Crystal; Symmetry; Method; Shortest Al–As distance around Al (×4) [Å]; Al–As stretching force constant for the 4 nearest As neighbors [eV/Å²]
zinc-blende AlAs; F-43m; PBEsol; 2.46; 5.8